DFT results

- Co2AgCu (No. 99), (110) surface plane, thickness t = 3.8 Å: DFT (PBE) density of states N(E) averaged over approximately EF ± 0.2 eV 0.931 states/eV per atom, spin polarization around the Fermi energy -66.62 %, largest on-site spin moment 1.902 μB